First-principles data

Crystal	Space group	Functional	Remark	Energy of mixing from GeS and GeSe in the P3m1 structure [meV/atom]
monoclinic ordered GeSe0.625S0.375	Cm	r2SCAN+rVV10	-	5.326
Ge4Se3S	Cm	SevenNet-l3i5 (machine-learned potential)	doubtful: it includes the strain energy of another functional's geometry	-0.705